NiF$_{5}$ (C2/c, No. 15) | r2SCAN+D3(BJ) | net magnetic moment μ 0.2 μB/atom